r²SCAN predicts that the Σ3 asymmetric tilt grain boundary in face-centred cubic iridium that joins an (22-1) plane to an (001) plane about the [1-10] tilt axis has a min. Ir-Ir interatomic distance, d_min of 2.59 angstrom.